Simulation summary

Q: What does RPBE//rev-vdW-DF2 give for bond scission in adsorbed C2H6 to give 2 CH3* on Ir(111) (remark: not checked against measurements)?
A: The ΔE_rxn (species adsorbed separately) is 0.32 eV.

Task: estimate the r2SCAN+rVV10 result for the reaction Ru(tmm)(CO)3 → Ru(tmm)(CO)2* + CO (Ru(tmm)(CO)3 = tricarbonyl(trimethylenemethane)ruthenium) at a full inhibitor layer of butanoic acid (bound by nPrCOOH + OH* → C4H7O2* + H2O; 3.4 per nm²) on amorphous SiO2 with 4.1×10¹⁴ OH/cm² (1.45 nm² periodic slab model) (remark: not checked against measurements; one patch of a glass that a learned potential made; the separated products may be too high; the slab has a lower form).
Answer: overall energy change of reaction from isolated reactants to isolated products 1.43 eV

Task: estimate the RPBE//rev-vdW-DF2 result for loss of one N atom from adsorbed CH2N to the surface, forming CH2* and N*, on Si-terminated WSi2(112) in the tetragonal phase (remark: not checked against measurements; the surface itself rearranges).
Answer: ΔE_rxn (species adsorbed separately) -0.40 eV

Task: estimate the optB88-vdW//rev-vdW-DF2 result for the conversion of cyclo[C(CH3)(SiI3)CHCHCHCH]* to cyclo[C(CH3)(SiI2)CHCHCHCH]* + I* over PtSi(011) (Si-terminated, axes chosen so that b < a < c) (remark: not checked against measurements).
Answer: ΔE_rxn (species adsorbed separately) -1.72 eV

Q: What does rev-vdW-DF2 give for the reaction MoH(Cp)* → Mo(Cp)* + H* on Mo/N-terminated β-Mo2N(001) (remark: this method puts whole depositions too far uphill)?
A: The ΔE_rxn (species adsorbed separately) is 0.36 eV.

Q: What does ωB97M-V//r2SCAN+rVV10 with a CCSD(T) cluster correction give for the reaction Si-H* + Si2H6 → Si-SiH3* + SiH4 on H-passivated Si(100)-2×1 with each dimer atom bonded to one H (1.18 nm² periodic slab model) (remark: not checked against measurements)?
A: The reaction energy before product desorption, relative to the separated reactants is -0.55 eV, the overall energy change of reaction from isolated reactants to isolated products is -0.34 eV and the E_des of the gaseous product is 0.21 eV.

Q: What does rev-vdW-DF2//r2SCAN+rVV10 give for the reaction Si (adatom) + Ga (top layer) → Si (top layer) + Ga (adatom) (an adatom's exchange into the top layer) on clean GaN(10-10) (1.32 nm² cell) (remark: not checked against measurements)?
A: The reaction energy, E(products) − E(reactants) is -1.67 eV.

Q: What does r2SCAN+rVV10//rev-vdW-DF2 give for the reaction SiHF2* → SiF2* + H* on Rh(111) (remark: not checked against measurements; the slab's lower magnetic state isn't used)?
A: The ΔE_rxn (species adsorbed separately) is -1.14 eV.

Task: estimate the optB88-vdW//r2SCAN+rVV10 result for the reaction Ru(EtCp)(dmpd) → Ru(dmpd)* + EtCp* (Ru(EtCp)(dmpd) = (2,4-dimethylpentadienyl)(ethylcyclopentadienyl)ruthenium) on clean (110) surface of tungsten (1.13 nm² periodic slab model) (remark: not checked against measurements).
Answer: ΔE_r for forming the adsorbed products from the non-interacting reactants, with the surface annealed -4.09 eV

Q: What does r2SCAN+rVV10//rev-vdW-DF2 give for splitting of chemisorbed PF3 into adsorbed PF2 and a fluorine adatom on Si-terminated NiSi2(111) (remark: not checked against measurements)?
A: The ΔE_rxn (species adsorbed separately) is -1.08 eV.

Q: What does optB88-vdW//rev-vdW-DF2 give for splitting of chemisorbed TaBr5 into adsorbed TaBr4 and a bromine adatom on Al-terminated Al3Ta(110) (remark: this method puts whole depositions too far uphill)?
A: The ΔE_rxn (species adsorbed separately) is -1.17 eV.

Task: estimate the HSE06-D3(BJ)//r2SCAN+rVV10 result for the etch step (*N)2(*NH)SiBr + HF(g) + H2O(g) → (*N)2SiBrF···*NH2 + H2O(g) (HF adding across the Si-N back bond (to *NH), with H2O as the proton's relay) on β-Si3N4(0001) with surface group densities of 6.0 nm⁻² for NH2 and 6.0 nm⁻² for NH (lateral cell size: 1.50 nm²) (remark: not checked against measurements; other bonds change too; the product isn't quite the equation's).
Answer: relative energy of the separated products (separated reactants = 0) -1.16 eV, energy of reaction from infinitely separated reactants to surface-bound products prior to desorption -1.70 eV and desorption energy E_des of the volatile product 0.54 eV

Q: What does rev-vdW-DF2 give for the conversion of adsorbed CH2C(O)CC(CH)O and adsorbed oxygen into adsorbed CH2C(O)CC(C)O and adsorbed OH on Mo(110) (remark: not checked against measurements)?
A: The ΔE_rxn (species adsorbed separately) is 0.75 eV.

Task: estimate the RPBE//r2SCAN+rVV10 result for the reaction CH3* + H* → CH4(g) (recombinative desorption) at two neighbouring top atoms (Ga-CH3 and Ga-H) on Al-substituted GaN(0001) (one Al at the closest equivalent top-layer position with no bond to the reaction site, surface otherwise H-covered) (H on 3 of every 4 surface atoms, 1.05 nm² slab cell) (remark: not checked against measurements).
Answer: reaction energy to the separated products 1.44 eV, reaction energy ΔE before by-product desorption, products adsorbed 1.66 eV and desorption energy of the gas-phase product -0.22 eV

Task: estimate the optB88-vdW//rev-vdW-DF2 result for the Ni(111) surface reaction CpH_ads → Cp_ads + H_ads (remark: not checked against measurements).
Answer: ΔE_rxn (species adsorbed separately) -0.58 eV

Q: What does optB88-vdW//rev-vdW-DF2 give for the reaction Al(CH3CH(CH2)CH3)2Br* → Al(CH3CH(CH2)CH3)2* + Br* on Al-terminated Al3Ti(110) (remark: this method puts whole depositions too far uphill)?
A: The ΔE_rxn (species adsorbed separately) is -0.09 eV.

Task: estimate the RPBE//rev-vdW-DF2 result for H2* + F* → HF* + H* on an Si/Ti-terminated Ti5Si3(0001) slab (remark: not checked against measurements; the program warned about an electronic state; its magnetic state may differ from rev-vdW-DF2's).
Answer: ΔE_rxn (species adsorbed separately) 0.87 eV

Task: estimate the RPBE//r2SCAN+rVV10 result for the reaction SiH2Cl2(g) → SiHCl2* + H* (dissociative adsorption) at two neighbouring top atoms (bare Si and bare Si) on otherwise H-covered 4H-SiC(0001) (0.98 nm² cell) (remark: not checked against measurements; its electronic state is in doubt).
Answer: overall reaction energy, from the separated reactants to the product -1.95 eV

Task: estimate the ωB97M-V//r2SCAN+rVV10 result for the reaction O-H* + BCl3 → O-BCl2* + HCl on a-Si2N2O with mixed termination (1.7 NH2 + 3.4 OH + 3.4 NH per nm²) (1.18 nm² periodic slab model) (remark: not checked against measurements; its edge-sharing tetrahedra may be unusually reactive; one patch of a glass that a learned potential made; the adsorbed by-product has given its proton to another atom; the slab has a lower form).
Answer: reaction energy before product desorption, relative to the separated reactants -1.54 eV and E_des of the gaseous product 0.66 eV

Task: estimate the RPBE//r2SCAN+rVV10 result for the reaction Cl* + H* → HCl(g) (recombinative desorption) at neighbouring atoms of two dimers in one row (Si-Cl and Si-H) on otherwise clean Si(001) 2×1 surface with one Sn atom in the nearest equivalent outermost-layer site not bonded to the site (2.36 nm² simulation cell) (remark: not checked against measurements; a state with two lone dangling bonds may have a lower, spin-polarized form).
Answer: reaction energy to the separated products 1.98 eV, reaction energy ΔE before by-product desorption, products adsorbed 1.96 eV and desorption energy of the gas-phase product 0.02 eV

Task: estimate the r2SCAN+rVV10//rev-vdW-DF2 result for Ti(NH)Cl2(ads) → TiNCl2(ads) + H(ads) on TiN(100) with mixed N/Ti termination (remark: this method puts whole depositions too far uphill).
Answer: ΔE_rxn (species adsorbed separately) 0.55 eV

Q: What does optB88-vdW//rev-vdW-DF2 give for Al–ligand bond cleavage in Al(CH3CH(CH2)CH3)2* yielding Al(CH3CH(CH2)CH3)* and CH3CH(CH2)CH3* on the Al/Ir-terminated IrAl(110) slab (remark: this method puts whole depositions too far uphill)?
A: The ΔE_rxn (species adsorbed separately) is -0.19 eV.

Q: What does rev-vdW-DF2 give for the conversion of adsorbed CHCHCCHO and adsorbed oxygen into adsorbed CHCHCCO and adsorbed OH on Cu(111) (remark: not checked against measurements)?
A: The ΔE_rxn (species adsorbed separately) is -0.19 eV.

Q: What does optB88-vdW//rev-vdW-DF2 give for the reaction H2* + Cl* → HCl* + H* on Al-terminated θ-CuAl2(001) (remark: not checked against measurements)?
A: The ΔE_rxn (species adsorbed separately) is 1.40 eV.